Computed values

compound & symmetry & case & theory & remark & highest zone-center phonon [cm⁻¹] \\
\hline
Ir2InGe & P4/mmm & - & GGA-PBEsol & without LO-TO splitting & 241 \\
hexagonal ScAl$_{2}$N$_{3}$ & P-6m2, no. 187 & -1.5% uniaxial strain parallel to [1-100] & r2SCAN meta-GGA & without LO-TO splitting & 796 \\
half-Heusler TiPtGe & F-43m, no. 216 & -1% uniaxial strain parallel to [001] & SOGGA11 & without LO-TO splitting & 253 \\
ZrRu2Zn & P4/mmm & - & GGA-PBEsol & without LO-TO splitting & 239 \\
tetragonal ordered ZnIn$_{0.5}$Ga$_{0.5}$ & P4/mmm, no. 123 & - & GGA-PBEsol & without LO-TO splitting & 151 \\
triclinic Cd$_{4}$Zn$_{2}$Se$_{2}$Te$_{3}$S & P1, no. 1 & biaxially strained by +2% in the (100) plane, cell otherwise fixed & GGA-PBEsol & without LO-TO splitting & 262 \\
cubic Ge$_{6}$SiO$_{8}$ & F-43m, no. 216 & in the Sn$_{6}$SiO$_{8}$ lattice & MACE-MPA-0 (machine-learned potential) & without LO-TO splitting & 710 \\
trigonal TiSnSe$_{4}$ & P-3m1, no. 164 & - & r2SCAN+D3(BJ) & without LO-TO splitting & 279 \\